PET-OMat-S (machine-learned potential) run on GaIn3Ca2Te8 (space group Pm), +2.4% biaxial strain in the (010) plane finished: E(ε) − E(0) = 6.284 meV atom⁻¹, average of the two in-plane principal stresses (tension taken as positive) = 1.125 GPa
GGA-PBEsol run on CdMgSSe (space group R3m), -0.75% biaxial strain in the (0001) plane (remark: without LO-TO splitting) finished: top zone-centre optical mode = 317 cm⁻¹
rSCAN run on Al2GaBN4 (space group I-4), at 6 GPa finished: calculated energy band gap = 3.7 eV
r2SCAN+D3(BJ) run on Bi2Ba2O2Se3 (space group C2/m) finished: calculated smallest valence-to-conduction band gap at the same k-point = 1.705 eV
r²SCAN run on Zn2BeCaS4 (space group P3m1) finished: enthalpy of formation = -1.2 eV per atom
r2SCAN+D3(BJ)-ATM run on K3Rb3OTe2 (space group Fmm2) finished: direction-averaged optical dielectric constant = 3.857, orientationally averaged refractive index in the long-wavelength limit = 1.964
GGA-PBEsol run on Cu4PtTi (space group F-43m) finished: lowest zone-center optical phonon frequency (negative if imaginary) = 78.54 cm⁻¹
GGA-PBEsol run on NiIr3Co (space group Cm) finished: mixing energy relative to Ir4Ni and Co4Ni in the I4/m structure = 2.334 meV atom⁻¹, VRH Poisson's ratio = 0.269, polycrystalline longitudinal elastic wave velocity vl = 5.462 km s⁻¹, aggregate shear-wave velocity VS = 3.068 km s⁻¹, elastic Debye temperature θD = 436.4 K